DFT results

cuprite cuprous oxide, Mg–vacancy complex ($\mathrm{Mg_{Cu}}$–$\mathrm{V_{O}}$), in the q = -1 charge state by DFT (r2SCAN) (remark: such values missed their lab check, which had only other elements) -> initial-state Cu 2p ΔBE referenced to the defect-free host (1 atom, distance to defect center 3.3 Å, algebraic minimum over 2 nonequivalent sites at that distance) -1.02 eV, initial-state chemical shift of the copper 2p binding energy, referenced to the perfect lattice, for the atom with the higher value of 2 distinct kinds lying 3.3 Å from the centre of the defect -0.49 eV, initial-state Cu 2p core-level shift ΔE$_B$ with respect to the perfect crystal for the atom at 3.4 Å from the defect centre -0.33 eV, initial-state Cu 2p core-level shift ΔE$_B$ with respect to the perfect crystal for the atom at 3.6 Å from the defect centre -0.54 eV, initial-state Cu 2p core-level shift ΔE$_B$ with respect to the perfect crystal for the atom at 5.1 Å from the defect centre -0.52 eV